Computed values

compound	space group	system	method	remark	result
NbRuFe4	F-43m, no. 216	-	MACE-MPA-0 (machine-learned potential)	-	wavenumber of the lowest-lying optical phonon at the Brillouin zone centre (negative if imaginary) 113.5 cm^-1
KBaSeI	P4/mmm, no. 123	-	r²SCAN	-	formation energy -2.00 eV atom⁻¹
LiFeF6	R-3, no. 148	+1.8% shear strain between [0001] and [11-20]	evGW0@r2SCAN	-	calculated band gap 6.47 eV
Ag2HgPbTe4	I-42m, no. 121	-	optB88-vdW	doubtful: it includes the strain energy of another functional's geometry	formation energy -0.03 eV atom⁻¹